Calculated properties

At the GGA-PBE level, the (010) surface of Ti2Nb3CN4 (Immm) (4.3 Å film) shows a density of states within about 0.2 eV of the Fermi level of 0.553 states/eV per atom.
According to PET-OMat-S (machine-learned potential), monoclinic scandium gallium aluminum nitride ScGaAl2N4 (Pm, No. 6) has a volume of 11.9 Å³/atom.
According to revPBE, a hexagonal W-Cu compound WCu5(10-10) slab (P6322, No. 182) (slab thickness = 3.9 Å) has a density of states within about 0.2 eV of the Fermi level of 0.560 states/eV per atom.
According to rSCAN, I(Se) (next to 2 Ti and 1 Zr) in a sheet of ZrTiSe2Te2 (I doping level: 25%) has a density of states within about 0.4 eV of the Fermi level of 0.418 states/eV per atom.